Calculated properties

According to r2SCAN+rVV10, La6SbP4 in Cmcm, No. 63 has a per-atom electron population of the occupied La(5d) states of 2.0, a per-atom electron population of the occupied La(4f) states of 0.1, a centre of gravity of the occupied La 4f states with respect to the Fermi energy of -2.10 eV, a per-atom electron population of the occupied Sb(5s) states of 1.5, a centre of gravity of the occupied Sb 5s states with respect to the Fermi energy of -9.18 eV and a per-atom electron population of the occupied Sb(5p) states of 3.8.

At the r²SCAN level, CoScP in P2_1/m, No. 11 shows a per-atom electron population of the occupied Sc(3d) states of 2.1, a centre of gravity of the occupied Sc 3d states with respect to the Fermi energy of -2.67 eV, a per-atom electron population of the occupied Co(3d) states of 8.0, a centre of gravity of the occupied Co 3d states with respect to the Fermi energy of -1.97 eV, a per-atom electron population of the occupied P(3p) states of 3.9 and a centre of gravity of the occupied P 3p states with respect to the Fermi energy of -4.54 eV.

At the r²SCAN level, Ga5Zn3Ba2 in P-4m2, No. 115 shows a per-atom electron population of the occupied Ba(5p) states of 5.9, a centre of gravity of the occupied Ba 5p states with respect to the Fermi energy of -13.40 eV, a per-atom electron population of the occupied Zn(3d) states of 10, a centre of gravity of the occupied Zn 3d states with respect to the Fermi energy of -7.31 eV, a per-atom electron population of the occupied Ga(4s) states of 1.3 and a centre of gravity of the occupied Ga 4s states with respect to the Fermi energy of -6.00 eV.

According to r²SCAN, CeCd3 in Fm-3m has a per-atom electron population of the occupied Ce(5d) states of 3.2, a centre of gravity of the occupied Ce 5d states with respect to the Fermi energy of -2.04 eV, a per-atom electron population of the occupied Ce(4f) states of 1.2, a centre of gravity of the occupied Ce 4f states with respect to the Fermi energy of -0.62 eV, a per-atom electron population of the occupied Cd(4d) states of 9.9 and a centre of gravity of the occupied Cd 4d states with respect to the Fermi energy of -9.23 eV.

According to r²SCAN, PtRhSc2 in P4/mmm, No. 123 has a per-atom electron population of the occupied Sc(3d) states of 1.8, a centre of gravity of the occupied Sc 3d states with respect to the Fermi energy of -2.96 eV, a per-atom electron population of the occupied Rh(4d) states of 8.5, a centre of gravity of the occupied Rh 4d states with respect to the Fermi energy of -2.97 eV, a per-atom electron population of the occupied Pt(5d) states of 9.0 and a centre of gravity of the occupied Pt 5d states with respect to the Fermi energy of -3.92 eV.

According to r²SCAN, PtYbGe in Pnma, No. 62 has a per-atom electron population of the occupied Yb(5d) states of 1.9, a centre of gravity of the occupied Yb 5d states with respect to the Fermi energy of -3.87 eV, a per-atom electron population of the occupied Yb(4f) states of 13.7, a centre of gravity of the occupied Yb 4f states with respect to the Fermi energy of -0.33 eV, a per-atom electron population of the occupied Pt(5d) states of 8.9 and a centre of gravity of the occupied Pt 5d states with respect to the Fermi energy of -3.65 eV.

According to r2SCAN+U, Ba2CaAg2CuF14 in C2/c has a per-atom electron population of the occupied F(2p) states of 5.7 and a F 2p-band center vs. VBM (occupied states) of -2.51 eV.

At the r2SCAN+rVV10 level, P4S6 in P2_1/m, No. 11 shows a per-atom electron population of the occupied P(3p) states of 3.0, a per-atom electron population of the occupied S(3p) states of 4.4 and a S 3p-band center vs. VBM (occupied states) of -2.74 eV.

According to r²SCAN, SnPd5Ti6 in Cmmm, No. 65 has a per-atom electron population of the occupied Ti(3d) states of 2.9, a centre of gravity of the occupied Ti 3d states with respect to the Fermi energy of -1.70 eV, a per-atom electron population of the occupied Pd(4d) states of 9.2, a centre of gravity of the occupied Pd 4d states with respect to the Fermi energy of -3.73 eV, a per-atom electron population of the occupied Sn(5s) states of 1.4 and a centre of gravity of the occupied Sn 5s states with respect to the Fermi energy of -8.32 eV.

According to r²SCAN, Ba2PtCu6Ga in R-3m has a per-atom electron population of the occupied Ga(4s) states of 1.4, a centre of gravity of the occupied Ga 4s states with respect to the Fermi energy of -7.27 eV, a per-atom electron population of the occupied Ga(4p) states of 3.3 and a centre of gravity of the occupied Ga 4p states with respect to the Fermi energy of -2.83 eV.

At the r²SCAN level, Ni9ZrHf2 in P4/mmm, No. 123 shows a per-atom electron population of the occupied Hf(5d) states of 3.2, a centre of gravity of the occupied Hf 5d states with respect to the Fermi energy of -4.08 eV, a per-atom electron population of the occupied Zr(4d) states of 3.2, a centre of gravity of the occupied Zr 4d states with respect to the Fermi energy of -4.01 eV, a per-atom electron population of the occupied Ni(3d) states of 8.8 and a centre of gravity of the occupied Ni 3d states with respect to the Fermi energy of -2.89 eV.

According to r²SCAN, Na4Li2SnO5 in I4mm has a per-atom electron population of the occupied Sn(5s) states of 0.7, a Sn 5s-band center vs. VBM (occupied states) of -5.55 eV, a per-atom electron population of the occupied Sn(5p) states of 1.0, a Sn 5p-band center vs. VBM (occupied states) of -2.92 eV, a per-atom electron population of the occupied O(2p) states of 5.3 and an O 2p-band center vs. VBM (occupied states) of -1.36 eV.